Computed values

Task: estimate the r²SCAN result for a (10-14)-oriented TaVC$_2$ surface [No. 166].
Answer: WF 3.9 eV

Task: estimate the r²SCAN result for a (111)-oriented Nb$_6$RhPd surface [No. 200].
Answer: WF 3.8 eV

Task: estimate the r²SCAN result for a (10-10)-oriented ZnTi$_3$N$_2$ surface [No. 194].
Answer: WF 3.3 eV

Q: What does r²SCAN give for a (113)-oriented Y$_3$Cu$_2$Ga surface [No. 63]?
A: The WF is 3.4 eV.

Q: What does r²SCAN give for the (111) surface of Ce3Sn [Pm-3m]?
A: The WF is 3.1 eV.

Task: estimate the r²SCAN result for a (110)-oriented ZrZn surface [No. 221].
Answer: WF 4.1 eV

Task: estimate the r2SCAN+rVV10 result for a (121)-oriented In$_4$S surface [No. 87].
Answer: WF 3.9 eV

Task: estimate the r²SCAN result for the (103) surface of Sc3O2N [Immm].
Answer: WF 2.1 eV